HISS gives palladium gold telluride (Pd2AuTe6) [P-31m] (ordering with P-31m symmetry, 33% of pairs unlike) a theoretical bandgap energy of 0.0 eV.
LDA gives TiSi4C5 [R3m] a theoretical bandgap energy of 1.1 eV.